First-principles data

- CoSbS3 in Pnma, Sb on S's site, site 4c at 0.5 0.25 0.6, in the growth that favours it most: r2SCAN with HSE06 band edges (remark: further charges may be stable) formation energy for E_F in the middle of the band gap 1.94 eV
- CaAlTaO5 in C2/c, N on O's site, site 4e at 0 0.07 0.25, in the growth that favours it most: r2SCAN with HSE06 band edges (remark: further charges may be stable) formation energy for E_F in the middle of the band gap 1.85 eV
- KCu2NbSe4 in Ama2, Fe atom occupying a Nb lattice site (Fe_Nb), at the defect's most favorable μ limit: r2SCAN+rVV10 with HSE06 band edges formation energy for E_F in the middle of the band gap 0.35 eV
- orthorhombic SiAs2, S atom occupying an As lattice site (S_As), 4h site at (0.05, 0.89, 0.5), under the most favorable growth conditions for the defect: r2SCAN+rVV10 with HSE06 band edges (remark: further charges may be stable) formation energy for E_F in the middle of the band gap 1.06 eV